First-principles data

Compound  Symmetry  System  Theory  Result
Mn2Ge  #194  As incorporated on the Ge sublattice, 16.7% As-doped  HSE03  mean density of states in a window of roughly ±0.4 eV centred on EF 0.622 states/eV per atom; spin polarization around the Fermi energy -49.77 %; total spin magnetic moment of the cell 49.77 μB; largest atomic spin magnetic moment 4.242 μB
L10 NiCo(110) surface  -  5.1-Å-thick slab  DFT-PBEsol  work function 4.91 eV
Zr6ON  #149  -  vdW-DF3-opt1  average volume per atom 17.7 Å³/atom
BiSc4Se2  #11  Sn incorporated on the Bi sublattice, on 1 of 4 sublattice sites  hybrid DFT (HSE06)  ΔE_sub -0.07 eV